First-principles data

| Compound | Symmetry | System | Theory | Calculated band gap E$_{g}$ [eV] |
|---|---|---|---|---|
| Ti$_{4}$FeMnO$_{8}$ | F$\bar{4}$3m | -1% biaxial strain in the (001) plane | DFT (PBE) | 0.00 |